Computed values

Li2NiGa [F-43m] by r2SCAN => theoretical band-gap energy 0.00 eV
KCu<sub>2</sub>(SO<sub>4</sub>)<sub>2</sub>(OH)·H<sub>2</sub>O [Cm] by r2SCAN+rVV10 => theoretical band-gap energy 1.49 eV